wurtzite aluminum nitride in P63mc, Al-site Hf paired with Al-site Zn, charge +1, spin 1/2, about Cs symmetry, nucleus: Zn with 4 N at 1.96 to 2.19 Å, part of the defect, 2.19 Å from the atom with the most spin; PBEsol on HSE06 geometries; ⁶⁷Zn electric quadrupole coupling e²qQ/h: 41.4 MHz; net spin within the atom's Voronoi cell: 0.060 electrons
IGZO in P2/m, In-site Hf paired with antisite Zn on the Ga sublattice, Ga and Zn ordered in rows, charge +1, spin 1/2, on the In site with 6 O at a mean 2.19 Å, about Cs symmetry, nucleus: Zn with 4 O at 1.96 to 1.99 Å, part of the defect, 2.64 Å from the atom with the most spin; HSE06; ⁶⁷Zn electric quadrupole coupling e²qQ/h: 3.49 MHz; η: 0.30; net spin within the atom's Voronoi cell: 0.003 electrons; spin-up minus spin-down s occupation in the atom's PAW sphere: -0.003 electrons; integrated p spin density inside the atomic PAW sphere: -0.004 electrons; Nd↑ − Nd↓ in the atom's PAW sphere: 0.010 electrons
alpha-alumina in R-3c, Al-site C paired with Al-site Zn, charge +1, spin 1/2, about C1 symmetry, nucleus: Zn with 5 O at 1.93 to 2.14 Å, part of the defect, 1.94 Å from the atom with the most spin; HSE06; ⁶⁷Zn electric quadrupole coupling e²qQ/h: 18.8 MHz; η: 0.85; net spin within the atom's Voronoi cell: 0.017 electrons; spin-up minus spin-down s occupation in the atom's PAW sphere: -0.004 electrons; integrated p spin density inside the atomic PAW sphere: -0.004 electrons; Nd↑ − Nd↓ in the atom's PAW sphere: 0.024 electrons